Calculated properties

| compound | symmetry | case | theory | density of states within about 0.4 eV of the Fermi level [states/eV per atom] |
|---|---|---|---|---|
| TiMo3S8 | P-6m2 | - | GFN1-xTB (tight binding) | 0.239 |
| Hf3S2Se3Te | P3m1 | neutral Li interstitial defect (Li_{i}), 36-atom supercell | PBE+D3(BJ) | 0.210 |